First-principles data

tetragonal Ta-Al compound TaAl₃ (I4/mmm), D022 structure, in shear on (010) along [100], other stresses relaxed by r²SCAN => length of the most stretched Al–Al bond at 17.5% shear strain 3.010 Å, length of the most stretched Al–Al bond at 21% shear strain 3.081 Å, length of the most stretched Al–Al bond at 24.5% shear strain 3.156 Å, length of the most stretched Al–Al bond at 28% shear strain 3.235 Å, length of the most stretched Al–Al bond at 31.5% shear strain 3.317 Å
amorphous InGaZnO4 of low density (5.24 g/cm³), In atom (with a share of the trapped electrons; neighbours O at 2.07, 2.22 and 2.26 Å; nearest metal In at 2.81 Å; 4.02 Å from the defect) at an O vacancy holding one H (charge -1; as H on metal; the missing O was bonded to 2 Ga and 1 Zn; nearest metals Ga at 1.8 Å, Zn at 2.0 Å, Ga at 2.8 Å, Zn at 3.1 Å and Zn at 3.6 Å) by r²SCAN (remark: such values missed their lab check, which had only other elements; a learned potential made the glass; it may ionize in a larger cell; metals trap two of the electrons, and in HSE06 such forms are almost never as stable as charge +1) => ¹¹⁵In nuclear quadrupole coupling constant (C_Q) -338 MHz, electric-field-gradient (EFG) asymmetry η 0.32
(0001) face of beta-Si₃N₄ bearing 6.0 NH₂ and 6.0 NH species per square nanometre, C atom (in C12H30HfN3; bonded to 3 H and C; one of 6 alike) of the adsorbed product of the step N-H* + Hf(NEt2)4 → N-Hf(NEt2)3* + HNEt2, adsorbed at an areal density of 0.67/nm² by PBEsol ΔSCF on r2SCAN+rVV10 geometries (remark: its lab check passed, but had no case like this; the product may have lower forms) => C 1s binding energy (referenced to the vacuum level of the adsorbate-free surface, calibrated to one measured line) 288.88 eV
pristine Mo(110), C atom (bonded to H, 2 C and Ru; one of 3 alike) of intact adsorbed (2,4-dimethylpentadienyl)(ethylcyclopentadienyl)ruthenium, adsorbed at an areal density of 0.89/nm² by r2SCAN on r2SCAN+rVV10 geometries (remark: partly dissociated, with a bond stretched by over 18%) => ground-state partial charge on C from Bader analysis -0.09 e, C Bader charge (core-hole state, incl. hole charge) -1.17 e, number of electrons gained by the adsorbate on core-hole formation from Bader analysis, which overestimates the charge transfer 0.82, difference between the highest and lowest initial-state C 1s shifts of like atoms 0.20 eV
H elimination from cyclo[CH₂CH₂CHCHCH]* to give CpH* and H* over Al-terminated RuAl(100) by harmonic transition-state theory on RPBE//rev-vdW-DF2 => decadic logarithm of the forward rate coefficient in s⁻¹ at 200 °C 0.6, decadic logarithm of the forward rate coefficient in s⁻¹ at 300 °C 2.7, decadic logarithm of the forward rate coefficient in s⁻¹ at 400 °C 4.3, common logarithm of the rate constant of the back reaction in s⁻¹ per site, at 300 °C and unit coverages 3.1
Pca2₁ HfO₂, ε_xx = ε_yy = -2% referred to the polar phase's (001) plane, this phase's own lowest-energy orientation by r2SCAN+rVV10 => effective coordination number of Hf 6.8, mean bond length of hafnium atoms 2.131 Å, effective coordination number of O 3.4, mean bond length of oxygen atoms 2.129 Å
bare Cu(111) surface, reaction Hf(NMe2)4 → C8H23HfN4* + H* (by C-H scission; Hf(NMe2)4 = tetrakis(dimethylamido)hafnium) at a full inhibitor layer of pyridine (bound by pyridine → C5H4N* + ½ H2; 4.7 per nm²), in-plane cell area 1.48 nm², pressure of the gas 10 Pa by transition-state theory on rev-vdW-DF2//r2SCAN+rVV10 (remark: not checked against measurements; the inhibitors move aside, over an unknown barrier; with estimated vibrations) => Arrhenius activation energy for reaction from the adsorbed state (250 °C) 2.73 eV, log10 of the forward rate constant from the adsorbed state (s⁻¹) at 250 °C -16.4, log10 of the reactive sticking probability at 250 °C -31.3
adsorbed O atom on O-precovered Rh(211), precoverage 7.5 × 10¹⁴ cm⁻², A = 1.07 nm² by r2SCAN+rVV10//rev-vdW-DF2 (remark: the same calculation in rev-vdW-DF2 missed its lab check on clean surfaces; the slab's lower magnetic state isn't used) => formation energy relative to H₂O(g) and H₂(g) 1.13 eV, ΔΔE_ads vs. clean surface (positive = weaker binding) 1.02 eV
CHNH* → HCN* + H* on Ru/Si-terminated RuSi(110) with the CsCl structure by RPBE//rev-vdW-DF2 => E_TS − E_IS, with the adsorbed reactant as initial state 1.62 eV
wurtzite AlN with Ga on 16.7% of the cation sites, stress-free, one quasi-random Al40Ga8N48 cell, lowest unconstrained path found for polarization reversal in 48 formula units by HSE06 on r2SCAN+rVV10 geometries (remark: not checked against measurements) => energy barrier to polarisation reversal, ΔE_b 93.2 meV per formula unit
amorphous oxide with a metal composition of In:Ga:Zn = 1:1:2, Zn atom (bonded to 4 O; 3.62 Å from the defect) at an O vacancy holding one H (charge +1; as H on metal; the missing O was bonded to 2 In and 2 Zn; nearest metals Zn at 1.8 Å, In at 2.1 Å, In at 2.3 Å, Zn at 2.5 Å and In at 3.1 Å) by LAK on r2SCAN geometries (remark: such values missed their lab check; a learned potential made the glass) => ⁶⁷Zn NMR quadrupolar coupling parameter C_Q 25.4 MHz
anatase-phase TiO₂ with 1 Pb substituted for Ti and 1 O atom removed in a cell of 8 formula units, minimum-energy configuration among those tried, stress σ = 0, SG Cm, ideal anatase axes a ≤ b by PBEsol (remark: not checked against measurements; the anatase cell is partly reconstructed; an anion lies between two sites, so this means little; includes local shifts around the defects) => average polar displacement of Ti along a 0.000 Å, average polar displacement of Ti along b 0.145 Å, mean Ti polar displacement along the c axis 0.145 Å
*CH₃CHCH₃ → *CH₃CCH₃ + *H on NiSi₂(111) (Si-terminated) by harmonic transition-state theory on RPBE//rev-vdW-DF2 => decadic logarithm of the forward rate coefficient in s⁻¹ at 200 °C -6.5, decadic logarithm of the forward rate coefficient in s⁻¹ at 300 °C -3.1, decadic logarithm of the forward rate coefficient in s⁻¹ at 400 °C -0.7, common logarithm of the rate constant of the back reaction in s⁻¹ per site, at 300 °C and unit coverages 7.2
solid Al(C11H13N2O)(Me)2 (C11H13N2O has SMILES CC([O-])=CC(C)=NCc1ccccn1), molecular crystal, space group Pnma, 4 formula units per primitive cell by rev-vdW-DF2 (remark: this method missed its lab check on differences between like compounds; this functional's sublimation energies depend on the pseudopotentials) => sublimation energy excluding zero-point and thermal contributions 120.0 kJ/mol, ΔH_sub(298 K) estimated as ΔE_static − 2RT 115.1 kJ/mol, ΔE (crystal → unrelaxed gas-phase molecules) 135.3 kJ/mol, energy of the gas-phase optimised molecule relative to the isolated molecule in its crystal conformation -15.2 kJ/mol
amorphous SiO2 with 4.1 OH per nm², reaction [C4H7O2]* + HfCp(NMe2)3 → NMe2* + [C4H7O2]Hf(C5H5)(NMe2)2 (HfCp(NMe2)3 = (cyclopentadienyl)tris(dimethylamido)hafnium) at a full inhibitor layer of butanoic acid (bound by nPrCOOH + OH* → C4H7O2* + H2O; 3.4 per nm²), 1.45 nm² cell, gas at 10 Pa by transition-state theory on rev-vdW-DF2//r2SCAN+rVV10 (remark: not checked against measurements; from a constrained structure, not a true saddle; one patch of a glass that a learned potential made; the slab has a lower form; with estimated vibrations) => log10(net TOF / s⁻¹) at 150 °C, without competing reactions -25.1, log10(net TOF / s⁻¹) at 250 °C, without competing reactions -21.2, log10(net TOF / s⁻¹) at 350 °C, without competing reactions -18.6
t-phase (P42/nmc) Hf₀.₅Zr₀.₅O₂ with La and Ga dopants on 3.12% and 3.12% of the cation sites and compensating vacancies on 1.56% of the O sublattice, no applied stress, one SQS realization with cell contents Hf₁₅Zr₁₅LaGaO₆₃ by r²SCAN (remark: the same calculation in r2SCAN+rVV10 missed its lab check) => energy relative to the polar o-phase (Pca2_1) 12.6 meV per formula unit
the gas-phase dissociation Nb(NMe2)⁺ → Nb⁺ + NMe2 by ωB97M-V//ωB97X-D3(BJ) (remark: not checked against measurements; unsure, as CCSD(T) disagrees; an atom's spin-orbit lowering may be too small) => D(0 K) 3.99 eV
zinc-blende Al₀.₆₇Sc₀.₃₃N co-doped with 8.33% Mg on the cation sublattice and 8.33% O on the anion sublattice, no applied stress, one SQS realization with cell contents Al₂₈Sc₁₆Mg₄N₄₄O₄ by r2SCAN+rVV10 => effective coordination number of Al 4.0, mean bond length of aluminum atoms 1.909 Å, effective coordination number of Sc 4.0, mean bond length of scandium atoms 2.066 Å, effective coordination number of Mg 4.0, mean bond length of magnesium atoms 2.039 Å
EtSH adsorbed on a free monolayer of WS2, molecular adsorption, coverage 0.72 nm⁻² by ωB97M-V//r2SCAN+rVV10 (remark: not checked against measurements) => binding energy to the surface (negative if bound) -0.39 eV
gaseous SiBr(OMe)3, name: bromotrimethoxysilane by ωB97M-V without VV10//ωB97X-D3(BJ) (remark: not checked against measurements) => orientationally averaged static electronic polarizability 13.8 Å³
polar orthorhombic (Pca21) Hf0.5Zr0.5O2 with La on 6.25% of the cation sites, Y on 6.25% of the cation sites and compensating vacancies on 3.12% of the O sites, stress-free, one quasi-random Hf14Zr14La2Y2O62 cell by r2SCAN+rVV10 (remark: not checked against measurements) => theoretical E_g (counting any defect levels) 4.2 eV
the gas-phase dissociative ionization e⁻ + SnBrI2 → SnBrI⁺ + I + 2 e⁻ by B2GP-PLYP-D3(BJ)//ωB97X-D3(BJ) (remark: not checked against measurements) => thermochemical reaction threshold ΔE(0 K) 9.94 eV
glassy In₂O₃, O atom (neighbours In at 2.08 Å (which has 5 O), In at 2.18 Å (6 O), In at 2.20 Å (5 O)), quenched structure 1, no defects, broadening of 1 eV, energy axis shifted so the ZnO peak matches experiment by LAK with a full core hole on r2SCAN geometries (remark: not checked against measurements; a learned potential made the glass) => O K-edge σ_abs at peak 1 of 2 1.08 Mb, σ_peak (O K-edge, 2nd of 2 peaks) 0.56 Mb
thermal ALD of Al3Ti on Al-terminated Al3Ti(110) from TiCpCl3, then AlCl3, then H2, doses: 10 Pa for 2 s then 100 Pa for 10 s then 100 Pa for 10 s, with 5 s purges by a mean-field microkinetic model on optB88-vdW//rev-vdW-DF2 (worse than guessing on published processes) (remark: this model missed its lab check; the model has no sink for the precursor's carbon, so any that stays limits growth; etching, with solid C favoured; that may be false, as this functional puts deposition too far uphill; the amount may depend on the film's assumed reach) => net Al growth per cycle at 400 °C -11 atoms/nm², net Ti growth per cycle at 400 °C -3.8 atoms/nm²